DFT (PBEsol) gives Na2SbPN4 [#82] a hole eff. mass (directional harmonic avg.) of 1.633 m₀, a VRH shear modulus G of 49.79 GPa, a Hill-averaged Young's modulus of 126.5 GPa, a highest Gamma-point phonon wavenumber of the calculated cell of 903.3 1/cm, an energy of mixing ΔE_mix (reference states: NaPN2 and NaSbN2, both in space group I-42d) of 11.21 meV/atom and a ν (Hill average) of 0.271.
DFT (PBE) predicts that Na2BiSbO6 [#146] (remark: doubtful) has a hole eff. mass (directional harmonic avg.) of 6.540 m₀.
DFT-LDA gives Sc2AlN3 [Cmcm] (remark: doubtful: the gap is so narrow that the bands may be inverted) a hole eff. mass (directional harmonic avg.) of 0.406 m₀.
DFT (PBE) gives YGaO3 [#167] a hole eff. mass (directional harmonic avg.) of 1.186 m₀ and a highest Gamma-point phonon wavenumber of the calculated cell of 671.4 1/cm.